DFT results

Q: What does LC-ωPBE-D3(BJ)/SMD//B3LYP-D4 give for Si–N bond cleavage in the silicon nitride cluster model Si(OH)F2-NHSiH3 by two HF molecules in aqueous solution (with 3 extra water molecules treated explicitly, 1 mol L⁻¹ preassembled etchant, via an associative pathway) (remark: this method missed its lab check; ωB97M-V's Si-N barriers are far below those from measured etch rates)?
A: The ΔG‡ at 25 °C (maximum rise in G from the reactants or any prior minimum) is 40.5 kJ mol⁻¹ and the log₁₀(k_TST/s⁻¹) per bond (25 °C, [preassociated etchant] = 1 M) is 5.7.

Q: What does r2SCAN give for vanadium substituting for titanium in anatase titanium dioxide (M_tot = 1 μ_B at q = 0, M_tot = 2 μ_B at q = -1) (remark: such values missed their lab check)?
A: The ΔE_rel at q = 0, initial geometry q = -1 is 0.64 eV, the S_HR in charge state 0, from the geometry of charge state -1 is 11, the effective phonon energy ħΩ in charge state 0, along the 0/-1 configuration coordinate is 45 meV and the effective phonon energy ħΩ in charge state -1, along the 0/-1 configuration coordinate is 41 meV.

Task: estimate the DD-PBE0 on HSE06 geometries result for manganese substituting for silicon in sinoite (disilicon dinitride oxide) (charge -1, spin 2, about C1 symmetry, nucleus: Mn with 1 O at 1.81 Å and 3 N at 1.87 to 1.96 Å, part of the defect and with the most spin) (remark: not checked against measurements).
Answer: manganese-55 quadrupolar coupling constant -35.2 MHz

Task: estimate the r²SCAN+rVV10 result for an N atom (in a molecule with no bond to the surface; bonded to 2 C and Si) of intact adsorbed SiH3(NiPr2) on bare Ir(111) surface (at a coverage of 0.98/nm²) (remark: at best metastable, as a reacted form is lower).
Answer: d(N–C) 1.47 Å, d(N–Si) 1.72 Å and vertical distance above the highest heavy atom of the adsorbate-free surface 4.5 Å

Q: What does ωB97M-V/SMD//B3LYP-D4 give for the transition state in the aqueous oxidation of the Ge-Ge bond of GeH2(GeH3)-GeH3 (a cluster model of germanium) by H2O2 with HF (3 further explicit waters, etchant at 1 mol/L, its parts already together, one-step oxidation; at this point: 2 Ge-O bonds form, Ge-Ge breaks, O-O breaks and 2 H transfers) (remark: probably too high, as this functional overestimates saddles with a long O-O bond)?
A: The Ge-Ge Wiberg bond order (bond to the leaving group) is 0.71, the IAO net charge q(Ge) of the central atom is 0.25 e, the intrinsic atomic orbital (IAO) charge of the departing germanium is 0.38 e and the Wiberg index of the developing Ge···O bond is 0.24.

Task: estimate the rev-vdW-DF2 result for HCOOH(a) → HCOO(a) + H(a) on the Mo(321) surface with a preadsorbed fluorine density of 10.8 atoms/nm² (1.11 nm² surface supercell) (remark: not checked against measurements).
Answer: energy of reaction with all species adsorbed separately -0.56 eV

Q: What does transition-state theory on r²SCAN+rVV10 give for one triplet O2 molecule in borosilicate glass with an atomic ratio B:Si = 4:15 (modeled as Si30B8O72) (at one cell's bottleneck, in a ring of 6 Si, 2 B and 8 O atoms, centred 2.05 Å from the nearest atom of the undisturbed glass, closest contact O to O 2.43 Å) (remark: not checked against measurements; the glass is a bond-switching model; the search can miss sites where the gas takes an electron or reacts; uncertain by an order of magnitude or more; a real film may be far more permeable)?
A: The log₁₀[P/(mol m⁻¹ s⁻¹ Pa⁻¹)] (that cell, dilute gas, 25 °C) is -28.8, the log₁₀[P/(mol m⁻¹ s⁻¹ Pa⁻¹)] (that cell, dilute gas, 200 °C) is -23.8, the log₁₀[P/(mol m⁻¹ s⁻¹ Pa⁻¹)] (that cell, dilute gas, 400 °C) is -21.2 and the log₁₀[P/(mol m⁻¹ s⁻¹ Pa⁻¹)] (that cell, dilute gas, 900 °C) is -18.4.

Task: estimate the r²SCAN+rVV10 result for SiH2(NHtBu)2 adsorbed on bare bixbyite In2O3(111) (molecular adsorption, coverage 0.56 nm⁻²) (remark: at best metastable, as a reacted form is lower in r2SCAN+rVV10).
Answer: d_min(N_ads-In_surf) 2.24 Å, d_min(Si_ads-O_surf) 1.73 Å, shortest H-bond distance r(H···O), adsorbate N-H donor 2.28 Å, largest Δr(Si–N) upon adsorption 0.236 Å, largest Δr(C–N) upon adsorption 0.029 Å and largest Δr(Si–H) upon adsorption 0.024 Å

Task: estimate the DD-PBE0 on HSE06 geometries result for N on O's site next to Y on Zr's site in monoclinic ZrO2 (space group P21/c) (charge +1, spin 1/2, on the O site with 3 Zr at a mean 2.09 Å, about C1 symmetry, nucleus: Zr with 7 O at 2.04 to 2.30 Å, 3.14 Å from the atom with the most spin) (remark: the isotropic part is numerically unsure by about 3 MHz; the isotropic part lacks core polarization).
Answer: ⁹¹Zr isotropic hyperfine coupling constant -16.7 MHz

Task: estimate the transition-state theory on rev-vdW-DF2//r²SCAN+rVV10 result for the reaction Co(C5H5)(CO)* → Co(C5H5)* + CO* (further dissociation; following CoCp(CO)2 → Co(C5H5)(CO)* + CO*; the grafted Co is bonded to three Cu of the surface) on bare Cu(111) surface (surface cell area 0.88 nm²) (remark: not checked against measurements).
Answer: log10(k/s⁻¹) at 100 °C -1.4, log10(k/s⁻¹) at 200 °C 1.7, log10(k/s⁻¹) at 300 °C 3.8 and log10(k/s⁻¹) at 400 °C 5.2

Q: What does rev-vdW-DF2 give for CH3OH adsorbed on Ru(10-15) precovered with 1.2 dmbd per nm² (1.69 nm² cell, dmbd: 2,3-dimethylbutadiene)?
A: The Bader charge on the adsorbate (net) is -0.02 e, the ΔΦ (after minus before adsorption) is -0.20 eV and the highest harmonic wavenumber of the adsorbate is 3201 cm⁻¹.

Task: estimate the RPBE result for vacancy-mediated palladium diffusion on the zirconium sublattice in cubic zirconium nitride (path: the lowest for long-range travel) (remark: a rival form or path lies close; not checked against measurements).
Answer: ΔP_min, lowest principal value of the transition-state elastic dipole tensor less the orientational average of the ground-state one (P > 0 for expansion) -2.6 eV, intermediate principal value of the saddle-point elastic dipole tensor relative to the orientation-averaged ground state (positive = expansive) 5.9 eV and largest eigenvalue of ΔP_ij = P_ij(saddle) − ⟨P_ij(ground state)⟩ averaged over orientations (positive for lattice expansion) 16.3 eV

Task: estimate the r2SCAN result for an O atom (bonded to 1 Ga and 2 Zn; 3.18 Å from the defect) at interstitial H (charge -1; as a hydroxyl; nearest metals Zn at 2.4 Å, Zn at 2.4 Å, Zn at 2.6 Å, Zn at 2.7 Å and Zn at 3.2 Å) in non-crystalline Ga-Zn oxide of metal composition Ga:Zn = 1:1 (remark: not checked against measurements; a learned potential made the glass; metals trap two of the electrons; includes a lasting rearrangement of the glass; without the cell's charged background, about 0.2 eV higher per unit of positive charge; with the core hole its sign may differ).
Answer: initial-state O 1s core-level binding energy shift relative to the O average in the defect-free film -0.31 eV and O 1s binding energy shift without final-state effects, relative to the same atom in the absence of the defect 0.02 eV

Q: What does r²SCAN+rVV10 give for the ligand transfer F* + SiCl4 → Cl* + SiFCl3, which hands Cl to a top Mg atom (originally bonded to 5 F) on MgF2(110) surface (surface unit cell of 1.58 nm²) (remark: this method missed its lab check on barriers; a more strongly bound state lies off this path)?
A: The max_(i<j) (E_j − E_i) along the reaction path, including desorption is 0.70 eV.

Task: estimate the LAK on r²SCAN geometries result for a Zn atom (bonded to 4 O; 2.63 Å from the defect) at an O vacancy holding one H (charge -1; as H on metal; the missing O was bonded to 1 In and 2 Ga; nearest metals Ga at 1.7 Å, Ga at 1.8 Å, In at 2.4 Å, Zn at 2.8 Å and Zn at 3.2 Å) in amorphous InGaZnO4 (remark: such values missed their lab check; a learned potential made the glass; metals trap two of the electrons, and in HSE06 such forms are almost never as stable as charge +1; the sign means little, as η is near 1).
Answer: ⁶⁷Zn quadrupolar coupling constant C_Q -28.2 MHz

Q: What does HSE06 give for interstitial H in non-crystalline In-Hf oxide of metal ratio In:Hf = 5:1 (model 3 (155 atoms/cell)) (remark: a learned potential made the glass; not checked against measurements; the RPA puts such levels lower in energy)?
A: The charge transition level ε(+1/-1) below the CBM using the lowest-energy site of each charge state (-1 state restricted to the hydride) is -0.85 eV and the energy of the conduction band minimum relative to the (+1/-1) transition level, between each charge state's most favourable site is -0.70 eV.

Q: What does r2SCAN give for Zn on Hf's site near the interface of amorphous HfO2 on amorphous InGa3Zn2O8 (0.9 Å into the amorphous HfO2 from interface 2, at a site bonded to 6 O) (remark: one site in one model; involves a charge at which the stack's own anions bond to each other; the same calculation in HSE06 missed its lab check)?
A: The effective electron correlation energy, U_eff, of the defect in charge state -1 is -0.14 eV.

Task: estimate the r²SCAN+rVV10 result for the reaction Al(OiPr)2* + F* + iPrOH(g) → Al(OiPr)3* + HF(g) at a top Al atom (originally bonded to 5 F) on α-AlF3(01-12) at its fivefold-coordinated site (surface unit cell of 1.92 nm²) (remark: not checked against measurements; a state may be metastable).
Answer: reaction energy ΔE for taking up the ligand 0.89 eV

Q: What does TASK on r²SCAN geometries give for bulk AlAs (F-43m) in which 1.56% of the aluminum sites are occupied by magnesium (impurity density 3.4×10²⁰ cm⁻³) (periodically doped with neutral impurities, r2SCAN cell parameters from before doping, excluding SOC) (remark: not checked against measurements)?
A: The no. of itinerant holes per dopant atom is 1.

Task: estimate the r²SCAN+rVV10 result for one Co adatom on defective free-standing monolayer 1T-PtSe2 (one Pt vacancy) (remark: this method missed its lab check; the top is a crossing of two electronic states).
Answer: energy relative to an adatom on the pristine sheet at the transition state for passing through -0.09 eV

Q: What does r²SCAN+rVV10 give for the etch step *YCl + HCl(g) → *YCl-Cl + H (on 1 O) (HCl splitting its H-Cl bond; once the site has reacted with 1 HCl) on bare (111)-oriented bixbyite Y2O3 surface (1.94 nm² supercell)?
A: The position of the slab's highest filled level prior to reaction, with the vacuum level set to zero is -5.76 eV, the lowest unoccupied orbital energy of the initial slab on the absolute vacuum scale is -2.25 eV and the μ_⊥(products adsorbed) − μ_⊥(initial surface) per cell, positive toward the vacuum is -0.61 e Å.

Task: estimate the HSE06-D3(BJ) result for the band of the Si-N stretch of NH2 bonded to Si (mixed with the motion of the slab's own bonds; 2 modes per cell) at the reacting site after the step N-H* + RuCp2 → N-Ru(C5H5)* + CpH on β-Si3N4(0001) with 6.0 NH2/nm² and 6.0 NH/nm² (1.5 nm² supercell) (remark: the product may have lower forms).
Answer: mean bond distance of the stretching bonds 1.709 Å

Task: estimate the r²SCAN+rVV10 result for a bilayer of GaSe-type GaInS2 (S-In-Ga-S from the bottom) on SnS2 with its upper layer shifted 7/12 of the cell's long diagonal from AbC CaaC stacking (planes lettered upward from the bottom, anions in caps, common lattice by strain, AbC AbbA at slide fraction 1/3) (remark: not checked against measurements).
Answer: energy relative to AbC AbbA stacking 5.70 meV per unit cell, interlayer gap Δz between the interfacial atomic planes 3.147 Å and dipole potential step (upper vacuum relative to lower vacuum) 434.5 mV

Q: What does unimolecular rate theory on r²SCAN-D4//PBE0-D3(BJ) give for gaseous IrCl3 (10 Pa in 100 Pa of N2) (remark: the same calculation in ωB97M-V missed its lab check on main-group rates; the vapour is mostly oligomers, which may decompose faster; faster routes may be missing; spin-orbit coupling is treated only roughly)?
A: The common logarithm of the upper bound to the total single-step unimolecular thermal decomposition rate by the monomer route in s⁻¹ at 100 °C is -32.4, the common logarithm of the upper bound to the total single-step unimolecular thermal decomposition rate by the monomer route in s⁻¹ at 200 °C is -21.5, the common logarithm of the upper bound to the total single-step unimolecular thermal decomposition rate by the monomer route in s⁻¹ at 300 °C is -14.4, the common logarithm of the upper bound to the total single-step unimolecular thermal decomposition rate by the monomer route in s⁻¹ at 400 °C is -9.6 and the temperature at which an upper bound on the total one-step unimolecular decomposition rate by way of monomers reaches 0.01 s⁻¹ is 720 °C.

Task: estimate the RPBE on rescaled r²SCAN geometries result for interstitial Ar in Mo3Si (space group Pm-3n) (most stable site, Ar next to 3 Mo and 2 Si, Ar taken from Ar gas) (remark: not checked against measurements; the small cell strains the interstitial, raising its energy).
Answer: solution energy without ZPE correction 13.55 eV and ΔE_sol (with r2SCAN ZPE correction) 13.61 eV

Task: estimate the harmonic transition-state theory on rev-vdW-DF2 result for the reaction AlH2I* → AlHI* + H* on Al-terminated Ni2Al3(10-11) (remark: this method missed its lab check on barriers).
Answer: log10 k_fwd (s⁻¹) at 200 °C 7.5, log10 k_fwd (s⁻¹) at 300 °C 8.5, log10 k_fwd (s⁻¹) at 400 °C 9.1, log10 k_b (s⁻¹ per site, unit coverages) at 300 °C 9.1 and log10 of the reactive sticking coefficient at 300 °C 0.0

Task: estimate the LAK on r²SCAN geometries result for an H atom (neighbours Ga at 1.54 Å (which has 4 O); nearest O at 2.59 and 2.59 Å; H at 2.26 Å) at an O vacancy holding two H (charge 0; as two H on metals; the missing O was bonded to 1 In and 2 Ga; nearest metals Ga at 1.9 Å, Ga at 2.0 Å, In at 2.5 Å, In at 3.1 Å and In at 3.3 Å) in non-crystalline In-Ga oxide of metal composition In:Ga = 2:1 (remark: such values missed their lab check, which had only other elements; a learned potential made the glass).
Answer: ²H quadrupolar coupling constant (C_Q) 0.079 MHz and EFG tensor asymmetry 0.06

Task: estimate the PBEsol on HSE06 geometries result for a defect pair of aluminum substituting for silicon and fluorine substituting for oxygen in zircon (ZrSiO4) (charge -1, spin 1/2, about Cs symmetry, nucleus: F with 1 Al at 1.74 Å and 2 Zr at 2.25 to 2.36 Å, part of the defect, 2.25 Å from the atom with the most spin).
Answer: Voronoi spin population of the atom 0.027 electrons

Q: What does r2SCAN give for a Ga atom (neighbours O at 1.84, 1.86 and 1.93 Å; H at 1.58 Å; nearest metal In at 2.90 Å; 1.58 Å from the defect) at an O vacancy with one H 6.0 Å away (charge -1; as H on metal; the missing O was bonded to 1 In and 2 Ga; the metals nearest to the vacant site are In at 2.0 Å, Zn at 2.3 Å, Ga at 2.5 Å, Ga at 3.0 Å and In at 3.1 Å) in amorphous mixed oxide of indium, gallium and zinc in the atomic proportions 2:3:1 (remark: not checked against measurements; a learned potential made the glass; it may ionize in a larger cell; metals trap two of the electrons, and in HSE06 such forms are almost never as stable as charge +1; without the cell's charged background, about 0.2 eV higher per unit of positive charge; with the core hole its sign may differ)?
A: The initial-state Ga 1s core-level binding energy shift relative to the Ga average in the defect-free film is 0.29 eV and the Ga 1s binding energy shift without final-state effects, relative to the same atom in the absence of the defect is 0.03 eV.

Q: What does harmonic transition-state theory on rev-vdW-DF2 give for the reaction RhCp(CO)2* → Rh(cyclo[CCHCHCHCH])(CO)2* + H* on Rh(111) precovered with 7.6 CO per nm² (1.57 nm² surface supercell) (remark: this method missed its lab check on clean surfaces' barriers; may be too fast, as any rise to the separated fragments isn't counted)?
A: The log10 k_fwd (s⁻¹) at 200 °C is 0.8, the log10 k_fwd (s⁻¹) at 300 °C is 2.9, the log10 k_fwd (s⁻¹) at 400 °C is 4.4 and the log10 γ (reaction probability per gas-phase collision with the surface, no blocking by the layer, 300 °C) is 0.0.

Task: estimate the ωB97M-V//ωB97X-D3(BJ) result for the gas-phase dissociation SbMe2(NiPr2)⁻ → SbMe(NiPr2)⁻ + CH3 (remark: not checked against measurements; the ion is at best metastable).
Answer: dissociation energy (T = 0 K) 0.84 eV

Q: What does HSE06 give for a silicon dangling bond with two O back-bonds and one Si back-bond near the SiO2/Si(001) interface (model no. 2) (0.9 Å into the amorphous SiO2 from interface 1, total charge 0, reaction: Si-F + H2O → Si-OH + HF) (remark: one path at one site in one model; the products have a lower arrangement; not checked against measurements)?
A: The final-state energy E_FS measured from the neutral passivated site and gas-phase H2O at infinite separation is 0.33 eV.